At the RPBE ΔSCF on r2SCAN+rVV10 geometries level, a surface Ti atom (bonded to 8 Si, and to Se of the adsorbate; level with the adsorbate-free surface's top heavy atom) beside intact adsorbed H2Se on bare C54-TiSi2(001) (coverage 0.64 per nm²) (remark: its lab check passed, but had no case like this; the thin slab distorts; the surface is metastable, as it has a lower form; its calibration, in a metal, may not carry over; at best metastable, as a reacted form is lower) shows a Ti 2p3/2 binding energy (referenced to the Fermi level, calibrated to one measured line) of 453.83 eV.

According to HSE06 ΔSCF on r2SCAN+rVV10 geometries, a surface Ti atom (bonded to 6 O; 1.4 Å below the adsorbate-free surface's top heavy atom) beside reacted XeF2 (split into Xe (with no bond to the surface) and 2 × F (on Ti)) on hydroxylated (001) surface of anatase TiO₂ with 4.7 terminal OH groups per nm² (0.78 nm⁻² coverage) (remark: its lab check passed, but had no case like this; the real surface's full reconstruction is left out; its calibration, in a metal, may not carry over; other products may be lower; less sure for a transition metal in a compound) has a Ti 2p3/2 binding energy (referenced to the vacuum level of the adsorbate-free surface, calibrated to one measured line) of 463.51 eV.